Al8V7O25(BO3) (P1); HSE06 hybrid DFT; E_f: -2.75 eV per atom